[r2SCAN+rVV10] Na3ErCl6 in P21/c: square root of the a-axis mean-square displacement of Cl at 298 K = 0.162 angstrom, u_rms(Cl) along b at 298 K = 0.153 angstrom, root-mean-square displacement of chlorine along the c axis at 298 K = 0.171 angstrom
[r2SCAN+rVV10] Cd2 S1 Se2 Zn1 in Cmc2₁: square root of the a-axis mean-square displacement of Cd at 298 K = 0.131 angstrom, u_rms(Cd) along b at 298 K = 0.136 angstrom, root-mean-square displacement of cadmium along the c axis at 298 K = 0.143 angstrom, square root of the a-axis mean-square displacement of Zn at 298 K = 0.124 angstrom, u_rms(Zn) along b at 298 K = 0.119 angstrom, root-mean-square displacement of zinc along the c axis at 298 K = 0.121 angstrom
[r2SCAN] Ag1 Cd2 Ga1 S4 in I4̄2m: root-mean-square displacement of silver along the c axis at 298 K = 0.184 angstrom, root mean square atomic displacement (Ag, ⊥ c, 298 K) = 0.163 angstrom, root-mean-square displacement of cadmium along the c axis at 298 K = 0.133 angstrom, root mean square atomic displacement (Cd, ⊥ c, 298 K) = 0.130 angstrom, root-mean-square displacement of gallium along the c axis at 298 K = 0.102 angstrom, root mean square atomic displacement (Ga, ⊥ c, 298 K) = 0.106 angstrom
[r2SCAN+rVV10] Ba5 Sr1 Te6 in C2/m: square root of the a-axis mean-square displacement of Ba at 298 K = 0.115 angstrom, u_rms(Ba) along b at 298 K = 0.114 angstrom, root-mean-square displacement of barium along the c axis at 298 K = 0.114 angstrom, square root of the a-axis mean-square displacement of Sr at 298 K = 0.119 angstrom, u_rms(Sr) along b at 298 K = 0.118 angstrom, root-mean-square displacement of strontium along the c axis at 298 K = 0.119 angstrom
[r2SCAN] Bi2 Ni1 Ru1 Zr2 in I4̄2d: root-mean-square displacement of bismuth along the c axis at 298 K = 0.068 angstrom, root mean square atomic displacement (Bi, ⊥ c, 298 K) = 0.068 angstrom
[r2SCAN] Ag1 Ge1 La3 S7 in P6₃: root-mean-square displacement of silver along the c axis at 298 K = 0.137 angstrom, root mean square atomic displacement (Ag, ⊥ c, 298 K) = 0.099 angstrom, root-mean-square displacement of lanthanum along the c axis at 298 K = 0.089 angstrom, root mean square atomic displacement (La, ⊥ c, 298 K) = 0.087 angstrom, root-mean-square displacement of germanium along the c axis at 298 K = 0.076 angstrom, root mean square atomic displacement (Ge, ⊥ c, 298 K) = 0.090 angstrom
[r2SCAN] Bi1 La6 O12 in R3̄: root-mean-square displacement of lanthanum along the c axis at 298 K = 0.074 angstrom, root mean square atomic displacement (La, ⊥ c, 298 K) = 0.079 angstrom, root-mean-square displacement of bismuth along the c axis at 298 K = 0.063 angstrom, root mean square atomic displacement (Bi, ⊥ c, 298 K) = 0.064 angstrom, root-mean-square displacement of oxygen along the c axis at 298 K = 0.093 angstrom, root mean square atomic displacement (O, ⊥ c, 298 K) = 0.094 angstrom
[r2SCAN] F1 Np1 O4 P1 in P2₁/c: square root of the a-axis mean-square displacement of Np at 298 K = 0.065 angstrom, u_rms(Np) along b at 298 K = 0.064 angstrom, root-mean-square displacement of neptunium along the c axis at 298 K = 0.065 angstrom, square root of the a-axis mean-square displacement of P at 298 K = 0.073 angstrom, u_rms(P) along b at 298 K = 0.061 angstrom, root-mean-square displacement of phosphorus along the c axis at 298 K = 0.077 angstrom
[r2SCAN] barium hexatitanate (BaTi₆O₁₃) in P1̄: square root of the a-axis mean-square displacement of Ba at 298 K = 0.095 angstrom, u_rms(Ba) along b at 298 K = 0.098 angstrom, root-mean-square displacement of barium along the c axis at 298 K = 0.095 angstrom, square root of the a-axis mean-square displacement of Ti at 298 K = 0.073 angstrom, u_rms(Ti) along b at 298 K = 0.072 angstrom, root-mean-square displacement of titanium along the c axis at 298 K = 0.070 angstrom
[r2SCAN+U] O'3-sodium nickel dioxide: square root of the a-axis mean-square displacement of O at 298 K = 0.075 angstrom, u_rms(O) along b at 298 K = 0.066 angstrom, root-mean-square displacement of oxygen along the c axis at 298 K = 0.075 angstrom
[r2SCAN] Li5TaO5 in C2/m: square root of the a-axis mean-square displacement of O at 298 K = 0.086 angstrom, u_rms(O) along b at 298 K = 0.086 angstrom, root-mean-square displacement of oxygen along the c axis at 298 K = 0.084 angstrom
[r2SCAN] Cr1 Na1 S1 Se1 in R3m: root-mean-square displacement of sulfur along the c axis at 298 K = 0.088 angstrom, root mean square atomic displacement (S, ⊥ c, 298 K) = 0.083 angstrom
[r2SCAN] AlNbO4 in Pbcn: square root of the a-axis mean-square displacement of O at 298 K = 0.067 angstrom, u_rms(O) along b at 298 K = 0.065 angstrom, root-mean-square displacement of oxygen along the c axis at 298 K = 0.064 angstrom
[r2SCAN+rVV10] Br2 Fr1 in I4/mmm: root-mean-square displacement of francium along the c axis at 298 K = 0.212 angstrom, root mean square atomic displacement (Fr, ⊥ c, 298 K) = 0.192 angstrom, root-mean-square displacement of bromine along the c axis at 298 K = 0.195 angstrom, root mean square atomic displacement (Br, ⊥ c, 298 K) = 0.206 angstrom
[r2SCAN] Mo3 S4 in P1̄: square root of the a-axis mean-square displacement of Mo at 298 K = 0.061 angstrom, u_rms(Mo) along b at 298 K = 0.060 angstrom, root-mean-square displacement of molybdenum along the c axis at 298 K = 0.059 angstrom, square root of the a-axis mean-square displacement of S at 298 K = 0.065 angstrom, u_rms(S) along b at 298 K = 0.068 angstrom, root-mean-square displacement of sulfur along the c axis at 298 K = 0.066 angstrom
[r2SCAN] Al4 Gd4 O11 in Pm: square root of the a-axis mean-square displacement of O at 298 K = 0.068 angstrom, u_rms(O) along b at 298 K = 0.072 angstrom, root-mean-square displacement of oxygen along the c axis at 298 K = 0.070 angstrom
[r2SCAN+rVV10] Cs1 Cu1 Se4 Sm2 in Cmcm: square root of the a-axis mean-square displacement of Cu at 298 K = 0.132 angstrom, u_rms(Cu) along b at 298 K = 0.122 angstrom, root-mean-square displacement of copper along the c axis at 298 K = 0.116 angstrom, square root of the a-axis mean-square displacement of Se at 298 K = 0.091 angstrom, u_rms(Se) along b at 298 K = 0.100 angstrom, root-mean-square displacement of selenium along the c axis at 298 K = 0.102 angstrom
[r2SCAN+U] La2ScVO6 in P21/c: square root of the a-axis mean-square displacement of La at 298 K = 0.071 angstrom, u_rms(La) along b at 298 K = 0.074 angstrom, root-mean-square displacement of lanthanum along the c axis at 298 K = 0.071 angstrom, square root of the a-axis mean-square displacement of Sc at 298 K = 0.060 angstrom, u_rms(Sc) along b at 298 K = 0.061 angstrom, root-mean-square displacement of scandium along the c axis at 298 K = 0.061 angstrom
[r2SCAN] As2 H2 K1 O8 Sc1 in C2/c: square root of the a-axis mean-square displacement of H at 298 K = 0.193 angstrom, u_rms(H) along b at 298 K = 0.191 angstrom, root-mean-square displacement of hydrogen along the c axis at 298 K = 0.134 angstrom, square root of the a-axis mean-square displacement of As at 298 K = 0.102 angstrom, u_rms(As) along b at 298 K = 0.091 angstrom, root-mean-square displacement of arsenic along the c axis at 298 K = 0.082 angstrom
[r2SCAN+rVV10] I-copper(I) tetrathiomolybdate in I4̄2m: root-mean-square displacement of copper along the c axis at 298 K = 0.150 angstrom, root mean square atomic displacement (Cu, ⊥ c, 298 K) = 0.106 angstrom, root-mean-square displacement of molybdenum along the c axis at 298 K = 0.111 angstrom, root mean square atomic displacement (Mo, ⊥ c, 298 K) = 0.077 angstrom, root-mean-square displacement of sulfur along the c axis at 298 K = 0.128 angstrom, root mean square atomic displacement (S, ⊥ c, 298 K) = 0.107 angstrom
[r2SCAN+rVV10] 2H-tantalum(IV) selenide: root-mean-square displacement of tantalum along the c axis at 298 K = 0.093 angstrom, root mean square atomic displacement (Ta, ⊥ c, 298 K) = 0.073 angstrom, root-mean-square displacement of selenium along the c axis at 298 K = 0.088 angstrom, root mean square atomic displacement (Se, ⊥ c, 298 K) = 0.082 angstrom
[r2SCAN+rVV10] Sr3Si2P4 in C2/c: square root of the a-axis mean-square displacement of P at 298 K = 0.093 angstrom, u_rms(P) along b at 298 K = 0.085 angstrom, root-mean-square displacement of phosphorus along the c axis at 298 K = 0.088 angstrom
[r2SCAN] Ba3 Mo1 O9 Sc2 in P3̄m1: root-mean-square displacement of barium along the c axis at 298 K = 0.079 angstrom, root mean square atomic displacement (Ba, ⊥ c, 298 K) = 0.079 angstrom, root-mean-square displacement of scandium along the c axis at 298 K = 0.061 angstrom, root mean square atomic displacement (Sc, ⊥ c, 298 K) = 0.062 angstrom, root-mean-square displacement of molybdenum along the c axis at 298 K = 0.053 angstrom, root mean square atomic displacement (Mo, ⊥ c, 298 K) = 0.054 angstrom
[r2SCAN+U] BaNd2NiO5 in Immm: square root of the a-axis mean-square displacement of Ni at 298 K = 0.054 angstrom, u_rms(Ni) along b at 298 K = 0.096 angstrom, root-mean-square displacement of nickel along the c axis at 298 K = 0.082 angstrom, square root of the a-axis mean-square displacement of O at 298 K = 0.089 angstrom, u_rms(O) along b at 298 K = 0.109 angstrom, root-mean-square displacement of oxygen along the c axis at 298 K = 0.087 angstrom
[r2SCAN+rVV10] Sb1 Sc2 Te1 in P6₃/mmc: root-mean-square displacement of scandium along the c axis at 298 K = 0.088 angstrom, root mean square atomic displacement (Sc, ⊥ c, 298 K) = 0.098 angstrom, root-mean-square displacement of antimony along the c axis at 298 K = 0.088 angstrom, root mean square atomic displacement (Sb, ⊥ c, 298 K) = 0.084 angstrom, root-mean-square displacement of tellurium along the c axis at 298 K = 0.083 angstrom, root mean square atomic displacement (Te, ⊥ c, 298 K) = 0.084 angstrom
[r2SCAN] Nb4 Ni4 Si7 in I4/mmm: root-mean-square displacement of niobium along the c axis at 298 K = 0.057 angstrom, root mean square atomic displacement (Nb, ⊥ c, 298 K) = 0.055 angstrom, root-mean-square displacement of nickel along the c axis at 298 K = 0.058 angstrom, root mean square atomic displacement (Ni, ⊥ c, 298 K) = 0.068 angstrom, root-mean-square displacement of silicon along the c axis at 298 K = 0.075 angstrom, root mean square atomic displacement (Si, ⊥ c, 298 K) = 0.062 angstrom
[r2SCAN+U] K2FeF5 in Pnma: square root of the a-axis mean-square displacement of K at 298 K = 0.145 angstrom, u_rms(K) along b at 298 K = 0.132 angstrom, root-mean-square displacement of potassium along the c axis at 298 K = 0.130 angstrom, square root of the a-axis mean-square displacement of Fe at 298 K = 0.098 angstrom, u_rms(Fe) along b at 298 K = 0.088 angstrom, root-mean-square displacement of iron along the c axis at 298 K = 0.092 angstrom
[r2SCAN+rVV10] CsTbSiS4 in P212121: square root of the a-axis mean-square displacement of Cs at 298 K = 0.211 angstrom, u_rms(Cs) along b at 298 K = 0.140 angstrom, root-mean-square displacement of cesium along the c axis at 298 K = 0.125 angstrom, square root of the a-axis mean-square displacement of Tb at 298 K = 0.100 angstrom, u_rms(Tb) along b at 298 K = 0.101 angstrom, root-mean-square displacement of terbium along the c axis at 298 K = 0.110 angstrom
[r2SCAN] C2 N1 Ti3 in Immm: square root of the a-axis mean-square displacement of N at 298 K = 0.057 angstrom, u_rms(N) along b at 298 K = 0.058 angstrom, root-mean-square displacement of nitrogen along the c axis at 298 K = 0.056 angstrom
[r2SCAN+U] Sr2MnAlO5 in Ima2: square root of the a-axis mean-square displacement of Al at 298 K = 0.069 angstrom, u_rms(Al) along b at 298 K = 0.068 angstrom, root-mean-square displacement of aluminum along the c axis at 298 K = 0.067 angstrom, square root of the a-axis mean-square displacement of O at 298 K = 0.092 angstrom, u_rms(O) along b at 298 K = 0.087 angstrom, root-mean-square displacement of oxygen along the c axis at 298 K = 0.085 angstrom
[r2SCAN+U] Cr1 Ga1 O6 V2 in R3: root-mean-square displacement of gallium along the c axis at 298 K = 0.067 angstrom, root mean square atomic displacement (Ga, ⊥ c, 298 K) = 0.062 angstrom, root-mean-square displacement of chromium along the c axis at 298 K = 0.059 angstrom, root mean square atomic displacement (Cr, ⊥ c, 298 K) = 0.056 angstrom, root-mean-square displacement of vanadium along the c axis at 298 K = 0.061 angstrom, root mean square atomic displacement (V, ⊥ c, 298 K) = 0.058 angstrom
[r2SCAN+rVV10] K4Re2OCl10 in I4/mmm: root-mean-square displacement of potassium along the c axis at 298 K = 0.163 angstrom, root mean square atomic displacement (K, ⊥ c, 298 K) = 0.190 angstrom, root-mean-square displacement of rhenium along the c axis at 298 K = 0.099 angstrom, root mean square atomic displacement (Re, ⊥ c, 298 K) = 0.116 angstrom, root-mean-square displacement of oxygen along the c axis at 298 K = 0.100 angstrom, root mean square atomic displacement (O, ⊥ c, 298 K) = 0.131 angstrom